[DFT-r2SCAN] β-BaF₆Zr: mean atoms-in-molecules (AIM) charge on Ba = 1.77 e, mean atoms-in-molecules (AIM) charge on Zr = 2.90 e, mean atoms-in-molecules (AIM) charge on F = -0.78 e